At the LDA level, trigonal Nb2 S1 Se1 Te2 (P3m1) shows a density of states within about 0.4 eV of the Fermi energy of 0.781 states/eV per atom.
According to GFN1-xTB (tight binding), TaMo$_{3}$S$_{7}$Se (Cm, #8) has a density of states within about 0.4 eV of the Fermi energy of 0.431 states/eV per atom.
At the HSE06 level, MgNi2Te3 (P6322) (-0.8% biaxial strain in the (0001) plane) shows a density of states within about 0.4 eV of the Fermi energy of 0.418 states/eV per atom, a strain energy E$_{s}$ of 0.942 meV atom⁻¹ and a mean in-plane stress σ$_{∥}$ (positive = tensile) of -0.887 GPa.
At the WC level, CaCoNi3O8 (R-3m) shows a density of states within about 0.4 eV of the Fermi energy of 0.562 states/eV per atom, a spin polarization ratio near the Fermi energy of 37.95 % and a max. atomic spin moment m$_{s}$ of 0.239 μ_B.